{"formula": "(0 1 0) Ga₂MgZn₆ surface", "sg": "#71", "case": "thickness t = 14.9 Å", "xc": "hybrid DFT (HSE06)", "remark": "doubtful: it includes the strain energy of another functional's geometry", "surface energy per unit area [J/m²]": 0.8}
{"formula": "MgBiS2Br", "sg": "C2/m", "case": "(100) surface, 6.3 Å film", "xc": "hybrid DFT (HSE06)", "surface energy per unit area [J/m²]": 0.4}
{"formula": "SrIn2SnO6", "sg": "R-3", "case": "(11-20) surface, 5.5 Å film", "xc": "HISS+SOC", "remark": "doubtful: it includes the strain energy of another functional's geometry", "surface energy per unit area [J/m²]": 1.0}
{"formula": "(1 1 0) AuCa₂Pd surface", "sg": "#225", "case": "thickness t = 7.5 Å", "xc": "r2SCAN+SOC", "surface energy per unit area [J/m²]": 0.8}
{"formula": "Ba9In4", "sg": "I4/m", "case": "(101) surface, 16.2 Å film", "xc": "DFT-PBEsol", "surface energy per unit area [J/m²]": 0.4}
{"formula": "Mg2HfGa5", "sg": "I4/mmm", "case": "(100) surface, 4.0 Å film", "xc": "PET-OMAD-S (machine-learned potential)", "surface energy per unit area [J/m²]": 1.0}
{"formula": "(101̄0) In₂MgRh₃ surface", "sg": "#164", "case": "thickness t = 15.5 Å", "xc": "DFT (LDA)", "remark": "doubtful: it includes the strain energy of another functional's geometry", "surface energy per unit area [J/m²]": 2.2}
{"formula": "Mg2La3Au3Sn", "sg": "Amm2", "case": "(010) surface, 13.1 Å film", "xc": "HISS", "remark": "doubtful: it includes the strain energy of another functional's geometry", "surface energy per unit area [J/m²]": 1.2}
{"formula": "(0 0 1) AuCsSSe₂ surface", "sg": "#15", "case": "thickness t = 14.1 Å", "xc": "DFT-PBEsol", "surface energy per unit area [J/m²]": 0.1}
{"formula": "(1 0 0) As₂CoRhSr surface", "sg": "#119", "case": "thickness t = 5.9 Å", "xc": "HSE12", "remark": "doubtful: it includes the strain energy of another functional's geometry", "surface energy per unit area [J/m²]": 1.1}
{"formula": "(1 1 0) CoRuSc₂ surface", "sg": "#225", "case": "thickness t = 11.0 Å", "xc": "hybrid DFT (HSE06)", "remark": "doubtful: it includes the strain energy of another functional's geometry", "surface energy per unit area [J/m²]": 2.2}
{"formula": "(0 1 0) O₃Rb surface", "sg": "#14", "case": "thickness t = 14.1 Å", "xc": "DFT-PBEsol", "surface energy per unit area [J/m²]": 0.1}
{"formula": "(0 1 0) Mo₆Ti surface", "sg": "#69", "case": "thickness t = 11.1 Å", "xc": "DFT (r2SCAN)", "surface energy per unit area [J/m²]": 2.9}
{"formula": "(1 0 1) Al₄Ir₅W surface", "sg": "#123", "case": "thickness t = 11.4 Å", "xc": "MACE-MPA-0 (machine-learned potential)", "surface energy per unit area [J/m²]": 2.7}
{"formula": "(112̄0) Ag₃Pt surface", "sg": "#166", "case": "thickness t = 7.0 Å", "xc": "hybrid DFT (HSE06)", "remark": "doubtful: it includes the strain energy of another functional's geometry", "surface energy per unit area [J/m²]": 1.1}
{"formula": "(112̄0) BaCuZn₂ surface", "sg": "#166", "case": "thickness t = 6.4 Å", "xc": "WC", "surface energy per unit area [J/m²]": 1.1}
{"formula": "(0 1 0) I₂PdSe surface", "sg": "#2", "case": "thickness t = 12.7 Å", "xc": "DFT (r2SCAN)", "remark": "doubtful: it includes the strain energy of another functional's geometry", "surface energy per unit area [J/m²]": 0.4}
{"formula": "Pb4SnSTe4", "sg": "Cm", "case": "(010) surface, 9.1 Å film", "xc": "DFT (r2SCAN)", "remark": "doubtful: it includes the strain energy of another functional's geometry", "surface energy per unit area [J/m²]": 0.2}
{"formula": "(101̄0) Au₂In₃PtY₃ surface", "sg": "#189", "case": "thickness t = 6.6 Å", "xc": "hybrid DFT (HSE06)", "remark": "doubtful: it includes the strain energy of another functional's geometry", "surface energy per unit area [J/m²]": 1.4}
{"formula": "(112̄0) Pb₂SrTe₃ surface", "sg": "#164", "case": "thickness t = 11.5 Å", "xc": "hybrid DFT (HSE06)", "surface energy per unit area [J/m²]": 0.4}
{"formula": "Au3Ag2In4", "sg": "P3m1", "case": "(11-20) surface, 9.0 Å film", "xc": "DFT (r2SCAN)", "surface energy per unit area [J/m²]": 0.7}
{"formula": "(112̄0) C₂GeV₄Zn surface", "sg": "#187", "case": "thickness t = 5.9 Å", "xc": "PET-OMAD-S (machine-learned potential)", "surface energy per unit area [J/m²]": 2.7}
{"formula": "(0 0 1) Al₃NiY surface", "sg": "#62", "case": "thickness t = 21.1 Å", "xc": "PET-OMat-S (machine-learned potential)", "surface energy per unit area [J/m²]": 1.5}
{"formula": "(1 1 0) sphalerite-type CdSe surface", "case": "thickness t = 10.8 Å", "xc": "Stillinger-Weber (force field)", "surface energy per unit area [J/m²]": 0.8}